Computed values

Co₈Fe (space group I4/mmm, #139)
functional: SOGGA
magnetization M: 1.72 μB per atom

Ti2MnSe3S3 (space group Cm)
functional: r2SCAN-L
magnetization M: 0.33 μB per atom

OsBa₂P₂ (space group I4/mmm, #139)
functional: rSCAN
magnetization M: 0.08 μB per atom

PuCs₂O₂F₄ (space group C2/m, #12)
functional: DFT (r2SCAN)
magnetization M: 0.22 μB per atom